Calculated properties

Q: What does optB88-vdW//rev-vdW-DF2 give for the IrH(PF3)2* fragmentation step giving IrH(PF3)* + PF3* on an IrAl(110) slab with an Al/Ir mixed termination (remark: this method puts whole depositions too far uphill)?
A: The reaction energy for separately adsorbed reactants and products is -0.41 eV.

Task: estimate the HSE06 result for substitutional As on a threefold-coordinated Si site with three O neighbors near the 4H-SiC/SiO2 interface (polar faces) (4.6 Å into a-SiO2 from interface 1, SiO2/4H-SiC(0001) (Si face)) (remark: one site in one model; one charge is only metastable; this method missed its lab check).
Answer: thermodynamic transition level ε(0/-1) relative to the 4H-SiC valence band maximum 4.19 eV

Q: What does transition-state theory on r2SCAN+rVV10 give for the reaction [C6H5S]* + MoCl5 → Cl* + [C6H5S]MoCl4 at a full inhibitor layer of benzenethiol (bound by PhSH + OH* → C6H5S* + H2O; 2.7 per nm²) on OH-terminated amorphous Al2O3 (7.2 OH nm⁻²) (1.11 nm² supercell, gas pressure 10 Pa) (remark: not checked against measurements; a higher saddle may lie on the way; a lower path may exist; from a constrained structure, not a true saddle; in the adsorbed product the ligand only bridges to the surface; one patch of a glass that a learned potential made; the slab has a lower form; the top may be a constrained point on the way into the layer; with estimated vibrations)?
A: The log₁₀ of the net reaction rate per surface site (s⁻¹) at 250 °C, side reactions ignored is 4.0, the log₁₀ of the net reaction rate per surface site (s⁻¹) at 400 °C, side reactions ignored is 3.4 and the log₁₀ of the net reaction rate per surface site (s⁻¹) at 550 °C, side reactions ignored is 2.8.

Q: What does r2SCAN on r2SCAN+rVV10 geometries give for a polar o-phase (Pca21) ZrO2 (111) film with 5 layers of metal ions and vacuum on both sides (polar direction c, 46 Å² surface cell with 1 H⁺ attached to the negative face and 1 NH2⁻ to the positive face) (remark: not checked against measurements)?
A: The E_surf (mean of both faces, relative to the crystal and free NH3 at 0 K) is 1.05 J m⁻², the E_rel w.r.t. monoclinic P21/c bulk and NH3(g) at 0 K is 349.9 meV per cation, the bulk energy difference ΔE, parent phase minus monoclinic (P21/c) phase is 50.0 meV per cation and the ΔE_rxn per pair of charges added to the faces (clean-slab reference, NH3 consumed, exothermic if negative) is -1.705 eV.

Task: estimate the r2SCAN with HSE06 band edges result for a C interstitial (C_i) in silicon (remark: a lower state may be missing).
Answer: ZPL (e⁻ capture at q = +1) 0.69 eV, lattice relaxation energy for electron capture by the +1 charge state 0.14 eV, average phonon energy ⟨ħω⟩ for electron trapping at a defect of charge +1 53 meV, lower-bound Huang-Rhys factor for capture of an electron by the defect with charge +1 2.6, configuration-coordinate crossing-point barrier for electron capture by the +1 charge state 0.58 eV and PL band width W(300 K) for electron capture by the +1 state 0.23 eV

Task: estimate the LAK ΔSCF on r2SCAN geometries result for an In atom (with a share of the trapped electrons; neighbours O at 2.10, 2.14, 2.17 and 2.18 Å; nearest metal Zn at 2.79 Å; 4.47 Å from the defect) at interstitial H (charge -1; as a hydroxyl; nearest metals Zn at 2.3 Å, Zn at 2.3 Å, In at 2.5 Å, Zn at 2.6 Å and Zn at 2.6 Å) in amorphous In-Zn-O with In:Zn = 1:5 (remark: not checked against measurements; a learned potential made the glass; it may ionize in a larger cell; metals trap two of the electrons, and in HSE06 such forms are almost never as stable as charge +1; includes a lasting rearrangement of the glass; without the cell's charged background, about 0.2 eV higher per unit of positive charge).
Answer: E_B(In 3d) − ⟨E_B(In 3d, defect-free film)⟩ -0.86 eV

Task: estimate the optB88-vdW//r2SCAN+rVV10 result for the reaction CF3COOH → O2CCF3* + H* on OH-terminated amorphous HfO2 (6.7 OH nm⁻²) (in-plane cell area 1.19 nm²) (remark: not checked against measurements; one patch of a glass that a learned potential made; other bonds change too).
Answer: energy change of reaction from isolated reactants to adsorbed products -1.68 eV

Q: What does HSE06 give for F_i in a-In-Ga-O (In:Ga = 2:1) (site where it relaxes to a fluoride ion in the -1 charge state, F coordinated to Ga (1.98 Å) and In (2.25 Å), Fermi level at the CBM, relative to ½F2) (remark: a learned potential made the glass; not checked against measurements; one site in one model; includes a lasting rearrangement of the glass)?
A: The formation energy of the defect in the -1 charge state is -2.29 eV.

Q: What does r2SCAN+rVV10 give for the removal of one surface atom as CO2(g) on diamond(100)(2×1) + 4.0 O/nm², adsorbed on the bare symmetric-dimer surface (1.01 nm² slab cell) (remark: not checked against measurements; a rebuilt layer, which a real surface needn't reach; an upper bound; its electronic state is in doubt; r2SCAN+rVV10's magnetism here may be an artefact)?
A: The ΔE_rem (minimum over sites found, any ligands supplied by the surface) is 1.55 eV.

Q: What does optB88-vdW//rev-vdW-DF2 give for CH3NC(CH3)NCH on Ru(0001) (remark: the same calculation in rev-vdW-DF2 missed its lab check)?
A: The energy of formation from CH4(g), NH3(g) and H2(g) is 3.18 eV.

Q: What does r2SCAN+rVV10 give for monoclinic HfO2, space group P21/c, doped with gallium (18.8% of cation sites) and containing 4.69% compensating oxygen vacancies (fully relaxed, single Hf26Ga6O61 SQS)?
A: The monoclinic angle β is 99.3 ° and the crystal volume per cation-sublattice site is 33.69 Å3.

Q: What does r2SCAN+rVV10 give for polar orthorhombic (Pca21) Hf0.5Zr0.5O2 with Nb on 12.5% of the cation sites and N on 6.25% of the anion sites (stress-free, one quasi-random Hf14Zr14Nb4O60N4 cell, uniform polarization reversal with oxygen crossing the cation planes, through Pbcm)?
A: The volume per cation site at the transition state is 32.65 Å3 and the calculated energy gap (at the transition state) is 3.07 eV.